VCl₃···SiH₃Cl product complex formed by gas-phase abstraction from VCl₄ by SiH₃, spin multiplicity 3
functional: PW6B95-D3(BJ)//ωB97X-D3(BJ)
remark: not checked against measurements
relative enthalpy at 298 K (vs. separated reactants): -243.1 kJ/mol

electron-induced dipolar dissociation of gaseous SiBrI₃ into I⁻ and SiBrI₂⁺
functional: CCSD(T)//ωB97X-D3(BJ)
remark: not checked against measurements
0 K thermochemical threshold energy: 7.17 eV